Crystal; System; Theory; Remark; Result
pristine Cu(111); reaction Cu(hfac)2 → Cu(hfac)* + hfac* (Cu(hfac)2 = bis(hexafluoroacetylacetonato)copper), in-plane cell area 1.48 nm²; r2SCAN+rVV10; this method missed its lab check on barriers; "transition-state level, with the zero of energy at the separated reactants -1.86 eV; largest on-path barrier, referenced to a local minimum along the path 0.15 eV"
clean (001) surface of C54-type TiSi₂; "reaction MoCl5 → MoCl4* + Cl* at a full inhibitor layer of acetic acid (bound by AcOH → C2H3O2* + H*; 3.2 per nm²), less one molecule per cell,, in-plane cell area 1.57 nm²"; rev-vdW-DF2//r2SCAN+rVV10; "not checked against measurements; the slab has a lower form"; "transition-state level, with the zero of energy at the separated reactants -4.05 eV; transition-state destabilization by the inhibitor (positive if raised), inhibited minus uninhibited surface at their respective best sites 2.75 eV; ΔE, separated reactants → adsorbed products -4.62 eV"
amorphous Si₃N₄ film surface with NH₂ and NH site densities of 4.3 and 4.3 nm⁻², respectively; "reaction N-H* + MoCl5 → N-MoCl4* + HCl at a full inhibitor layer of benzotriazole (bound by benzotriazole + NH2* → C6H4N3* + NH3; 3.4 per nm²), less one molecule per cell,, in-plane cell area 1.16 nm²"; r2SCAN+rVV10; "not checked against measurements; from a constrained structure, not a true saddle; its edge-sharing tetrahedra may be unusually reactive; one patch of a glass that a learned potential made; the products lie above the transition state; the slab has a lower form"; "transition-state level, with the zero of energy at the separated reactants -0.78 eV; transition-state destabilization by the inhibitor (positive if raised), inhibited minus uninhibited surface at their respective best sites 0.22 eV"
native copper oxide modeled as Cu₂O(100) with 5.6 bridging OH nm⁻²; "reaction [C5H7O2]* + Ru(tmm)(CO)3 → [C5H7O2]Ru(tmm)(CO)2* + CO (Ru(tmm)(CO)3 = tricarbonyl(trimethylenemethane)ruthenium) at a full inhibitor layer of acetylacetone (enol) (bound by Hacac + OH* → C5H7O2* + H2O; 2.8 per nm²), less one molecule per cell,, in-plane cell area 1.43 nm²"; rev-vdW-DF2//r2SCAN+rVV10; "not checked against measurements; an unconfirmed saddle"; "transition-state level, with the zero of energy at the separated reactants 1.76 eV; barrier height measured from the adsorbed state 2.28 eV"
amorphous SiO2 with 4.1 OH per nm²; "reaction [CH2O3S]H* + RuO4 → [CH2O3S]ORuO2(OH)* at a full inhibitor layer of methanesulfonic acid (bound by MeSO3H + OH* → CH3SO3* + H2O; 3.4 per nm²), less one molecule per cell,, 1.45 nm² cell"; optB88-vdW//r2SCAN+rVV10; "not checked against measurements; an unconfirmed saddle; one patch of a glass that a learned potential made; the slab has a lower form"; "transition-state level, with the zero of energy at the separated reactants 0.85 eV; barrier height measured from the adsorbed state 1.52 eV"
hydroxylated monoclinic ZrO₂(1̄11) with 4.5 bridging OH nm⁻²; "reaction [C5H7O2]* + MoO2Cl2 → Cl* + [C5H7O2]MoO2Cl* at a full inhibitor layer of acetylacetone (enol) (bound by Hacac + OH* → C5H7O2* + H2O; 3.0 per nm²), in-plane cell area 1.33 nm²"; ωB97M-V//r2SCAN+rVV10; "not checked against measurements; an unconfirmed saddle"; "transition-state level, with the zero of energy at the separated reactants 0.17 eV; barrier height measured from the adsorbed state 1.11 eV"
pristine Ru(0001); "reaction Hf(NMe2)4 → C8H23HfN4* + H* (by C-H scission; Hf(NMe2)4 = tetrakis(dimethylamido)hafnium) at a full inhibitor layer of pivalic acid (bound by tBuCOOH → C5H9O2* + ½ H2; 3.8 per nm²), in-plane cell area 1.57 nm²"; optB88-vdW//r2SCAN+rVV10; not checked against measurements; "transition-state level, with the zero of energy at the separated reactants 0.74 eV; barrier height measured from the adsorbed state 1.61 eV; transition-state destabilization by the inhibitor (positive if raised), inhibited minus uninhibited surface at their respective best sites 3.46 eV; ΔE, separated reactants → adsorbed products 0.19 eV"
amorphous HfO2 with 6.7 OH per nm²; "reaction [C2H5O]* + Ru(tmm)(CO)3 → [C2H5O]Ru(tmm)(CO)2* + CO (Ru(tmm)(CO)3 = tricarbonyl(trimethylenemethane)ruthenium) at a full inhibitor layer of ethanol (bound by EtOH + OH* → C2H5O* + H2O; 5.9 per nm²), less one molecule per cell,, 1.19 nm² cell"; r2SCAN+rVV10; "not checked against measurements; a higher saddle may lie on the way; from a constrained structure, not a true saddle; one patch of a glass that a learned potential made; the constraint may raise the top"; "transition-state level, with the zero of energy at the separated reactants 2.61 eV; barrier height measured from the adsorbed state 3.28 eV"
pristine W(110); "reaction Mo(NMe2)4 → Mo(NMe2)3* + NMe2* (Mo(NMe2)4 = tetrakis(dimethylamido)molybdenum) at a full inhibitor layer of aniline (bound by aniline → C6H6N* + ½ H2; 2.0 per nm²), in-plane cell area 1.48 nm²"; optB88-vdW//r2SCAN+rVV10; "not checked against measurements; its electronic state is in doubt"; "transition-state level, with the zero of energy at the separated reactants 1.10 eV; barrier height measured from the adsorbed state 2.17 eV; transition-state destabilization by the inhibitor (positive if raised), inhibited minus uninhibited surface at their respective best sites 5.26 eV"
amorphous Al₂O₃ with 7.2×10¹⁴ OH/cm²; "reaction [C6H5S]* + Mo(CO)6 → [C6H5S]Mo(CO)5* + CO at a full inhibitor layer of benzenethiol (bound by PhSH + OH* → C6H5S* + H2O; 2.7 per nm²), less one molecule per cell,, in-plane cell area 1.11 nm²"; HSE06-D3(BJ)//r2SCAN+rVV10; "not checked against measurements; one patch of a glass that a learned potential made; the slab has a lower form"; "transition-state level, with the zero of energy at the separated reactants 0.29 eV; barrier height measured from the adsorbed state 1.02 eV; ΔE, separated reactants → adsorbed products -0.41 eV; reaction energy including product desorption, relative to the separated reactants -0.24 eV"
amorphous TiO₂ with 4.1×10¹⁴ OH/cm²; "reaction O-[C4H12NSi]* + HfCl4 → O-HfCl3* + [C4H12NSi]Cl* at a full inhibitor layer of bis(dimethylamino)dimethylsilane (bound by SiMe2(NMe2)2 + H* → SiC4H12N* + C2H7N; 2.0 per nm²), less one molecule per cell,, in-plane cell area 1.46 nm²"; rev-vdW-DF2//r2SCAN+rVV10; "not checked against measurements; a higher saddle may lie on the way; one patch of a glass that a learned potential made"; "transition-state level, with the zero of energy at the separated reactants -0.03 eV; barrier height measured from the adsorbed state 1.49 eV"
amorphous organosilica (SiCOH) with a quarter of its siloxane linkages replaced by Si-CH₂-Si (represented by Si₃₂C₁₆O₄₈H₃₂); reaction Si-C + HF → Si-F + H-C of one molecule with one Si-C bond, a single typical 1.86 Å bond between the attacked Si (bound to 2 O, 2 C) and the leaving C (bound to 2 H, 2 Si, angles to the bond 107°, 110°, 115°); rev-vdW-DF2 on r2SCAN+rVV10 geometries; "barely checked against measurements; the glass is a bond-switching model; probably about 0.2 eV too low, to judge by coupled cluster on molecules"; "saddle-point energy (isolated molecule + pristine glass taken as zero) 1.55 eV; activation energy Ea from the lowest-energy pre-reaction state at the bond 2.01 eV"
clean TiN(100); "reaction [C4H3S]* + Ru(tmm)(CO)3 → [C4H3S]Ru(tmm)(CO)2* + CO (Ru(tmm)(CO)3 = tricarbonyl(trimethylenemethane)ruthenium) at a full inhibitor layer of thiophene (bound by thiophene → C4H3S* + ½ H2; 3.9 per nm²), in-plane cell area 1.78 nm²"; optB88-vdW//r2SCAN+rVV10; not checked against measurements; "transition-state level, with the zero of energy at the separated reactants 0.88 eV; barrier height measured from the adsorbed state 1.74 eV; ΔE, separated reactants → adsorbed products 0.56 eV; reaction energy including product desorption, relative to the separated reactants 0.59 eV"
pristine Mo(110); "reaction [C5H13O2Si]* + Ru(EtCp)2 → EtCp* + [C5H13O2Si]Ru(EtCp)* (Ru(EtCp)2 = bis(ethylcyclopentadienyl)ruthenium) at a full inhibitor layer of trimethoxy(propyl)silane (bound by Si(nPr)(OMe)3 → SiC5H13O2* + CH2O* + ½ H2; 2.0 per nm²), in-plane cell area 1.54 nm²"; rev-vdW-DF2//r2SCAN+rVV10; "not checked against measurements; from a constrained structure, not a true saddle"; "transition-state level, with the zero of energy at the separated reactants 3.47 eV; barrier height measured from the adsorbed state 4.16 eV"
2×1 reconstruction of the clean Ge(001) surface; "reaction AsH3(g) → AsH2* + H* (dissociative adsorption; AsH2 goes to the Ge atom and H to the Sn atom) at neighbouring atoms of two dimers in one row (bare Ge and bare Sn), in-plane supercell area 2.56 nm²"; HSE06-D3(BJ)//r2SCAN+rVV10; r2SCAN+rVV10 missed its lab check on barriers; "ΔE‡ measured from the infinitely separated reactants -0.26 eV; reverse barrier 0.94 eV"
AlN(0001) with a mixed 3:1 NH₂:NH₃ termination, one group on every top Al atom; reaction N-H* + MoO2(acac)2 → N-MoO2(acac)* + Hacac (MoO2(acac)2 = bis(acetylacetonato)dioxomolybdenum), in-plane cell area 1.00 nm²; r2SCAN+rVV10; "this method missed its lab check on barriers; a higher saddle may lie on the way; an unconfirmed saddle; the polar slab has an unscreened field"; transition-state level, with the zero of energy at the separated reactants 0.90 eV